Simulation summary

[TM] Al3Mn3Si2Ge in #42 (remark: doubtful: the cell isn't fully relaxed): average electron effective mass = 1.02 m_e
[HISS] KRb4H5 in #166 (remark: doubtful): average electron effective mass = 0.49 m_e
[r²SCAN-L] GaAl2As3 in Cm (remark: doubtful): average electron effective mass = 0.35 m_e
[DFT (PBEsol)] Zn4MgO5 in #139 (remark: doubtful: it relaxed to a cell whose proportions differ from the given one's by over 8%): average electron effective mass = 0.21 m_e
[AK13] Ga2Zn2N2SO in #6: average electron effective mass = 0.22 m_e
[r2SCAN meta-GGA] Al4GaAsSb4 in #44: average electron effective mass = 0.13 m_e
[PBEsol+U] Sr2MgV2O8 in R-3m: average electron effective mass = 1.89 m_e
[rev-vdW-DF2] CdCl2 in R-3m, sheet, 3 layers: average electron effective mass = 0.38 m_e
[PBEsol+U] CuY3O6 in #2: average electron effective mass = 1.91 m_e
[PBEsol+SOC] CrLiBr4 in #10: average electron effective mass = 1.06 m_e
[rVV10] In2SeS in #186, free-standing 2D crystal, 4-layer: average electron effective mass = 0.15 m_e
[r²SCAN+D3(BJ)] Bi6Se2S4Te3 in #8: average electron effective mass = 0.18 m_e